DFT results

A Zn atom (bonded to 5 O; 3.97 Å from the defect) at an O vacancy holding two H (charge +2; as one H on metal and a hydroxyl; the missing O was bonded to 2 In and 2 Zn; nearest metals Zn at 1.8 Å, In at 2.4 Å, In at 2.4 Å, Zn at 2.8 Å and Zn at 3.6 Å) in amorphous In-Zn-O with In:Zn = 1:5 was studied in r²SCAN (remark: not checked against measurements; a learned potential made the glass; without the cell's charged background, about 0.2 eV higher per unit of positive charge; with the core hole its sign may differ), where its initial-state Zn 1s core-level shift (CLS) from the mean Zn binding energy in the defect-free film equals -0.28 eV and its initial-state ΔBE(Zn 1s) vs. the same atom without the defect equals -0.01 eV. A Zn atom (bonded to 4 O; 3.57 Å from the defect) at an O vacancy with one H 2.0 Å away (charge -1; as H on metal; the missing O was bonded to 1 In and 2 Ga; the metals nearest to the vacant site are Ga at 1.5 Å, In at 1.6 Å, Ga at 2.3 Å, Ga at 3.3 Å and Zn at 3.6 Å) in amorphous multicomponent oxide with In, Ga and Zn cations in a mole ratio of 1:4:1 was studied in r²SCAN (remark: not checked against measurements; a learned potential made the glass; metals trap two of the electrons, and in HSE06 such forms are almost never as stable as charge +1; without the cell's charged background, about 0.2 eV higher per unit of positive charge; with the core hole its sign may differ), where its initial-state Zn 1s core-level shift (CLS) from the mean Zn binding energy in the defect-free film equals 0.37 eV and its initial-state ΔBE(Zn 1s) vs. the same atom without the defect equals -0.09 eV. Within r²SCAN, a Zn atom (bonded to 5 O; 3.84 Å from the defect) at two interstitial H from a split H2 (charge 0; as one H on metal and a hydroxyl; the metals nearest to either H are Zn at 1.6 Å, Ga at 2.4 Å, Zn at 2.5 Å, Ga at 2.6 Å and Zn at 2.7 Å) in InGaZnO4 (amorphous, low density, 5.53 g/cm³) (remark: not checked against measurements; a learned potential made the glass; with the core hole its sign may differ) is found to have an initial-state Zn 1s core-level shift (CLS) from the mean Zn binding energy in the defect-free film of -0.45 eV and an initial-state ΔBE(Zn 1s) vs. the same atom without the defect of 0.01 eV. Within r²SCAN, a Zn atom (neighbours O at 2.00, 2.04 and 2.10 Å; H at 1.64 Å; nearest metal Zn at 2.62 Å; 1.64 Å from the defect) at interstitial H (charge -1; as H on metal; nearest metals Zn at 1.6 Å, Zn at 1.7 Å, Zn at 2.9 Å, Zn at 3.1 Å and Zn at 3.2 Å) in amorphous In-Ga-Zn oxide (In:Ga:Zn = 1:3:6) (remark: not checked against measurements; a learned potential made the glass; usually not the lowest form at this charge; includes a lasting rearrangement of the glass; without the cell's charged background, about 0.2 eV higher per unit of positive charge; with the core hole its sign may differ) is found to have an initial-state Zn 1s core-level shift (CLS) from the mean Zn binding energy in the defect-free film of 0.95 eV and an initial-state ΔBE(Zn 1s) vs. the same atom without the defect of 0.67 eV.